| formula | space group | theory | calculated minimum direct energy gap [eV] |
|---|---|---|---|
| Cs2Cu3CoF10 | P-1, triclinic | r²SCAN+U | 2.64 |